Calculated properties

| Compound | Space group | Method | Nearest neighbours (Zn–O) [Å] | Nearest neighbours (Sc–O) [Å] |
|---|---|---|---|---|
| cubic ZnSc2O4 | Fd-3m | DFT-r2SCAN | 2.02 | 2.11 |